Simulation summary

HSE06 hybrid DFT run on CaYAgS3 [P21/m, #11] finished: lattice parameter along the a axis = 7.375 Å, b = 3.940 Å, unit-cell parameter c = 9.547 Å, ρ = 4.133 g/cm^3, average nearest-neighbor distance ⟨dNN⟩ = 2.647 Å, conventional-cell β = 105.3 degrees
DFT (PBEsol) run on Tl2MnSnCl6 [R-3, #148] (remark: not the ground state) finished: enthalpy of formation = -1.0 eV atom⁻¹
DFT (PBEsol) run on Sc5NCl8 [C2/m, #12], neutral Sc-site vacancy (6-fold site), 28-atom host supercell, chemical potentials taken from the elemental phases (remark: doubtful) finished: E_f = 2.0 eV
HISS run on CaF2 [Fm-3m], (311) surface, 21.2 Å film finished: calculated band gap Eg = 8.6 eV; vs observed: bulk CaF2 (Fm-3m): band gap = 11.6 eV